Simulation summary

[HSE] K4HgP2 (space group R-3m): theoretical minimum direct energy gap = 1.78 eV
[HSE] monoclinic sodium beryllate (space group P21/c, #14): theoretical minimum direct energy gap = 4.54 eV